Simulation summary

crystal; symmetry; system; functional; result
La2HgPbSi2; Imm2, #44; -; PBE; density of states within about 0.2 eV of the Fermi level 0.379 states/eV per atom
Ge4Si; C2/m; +1.6% biaxial strain in the (100) plane; GFN1-xTB (tight binding); volume 24.3 Å³ per atom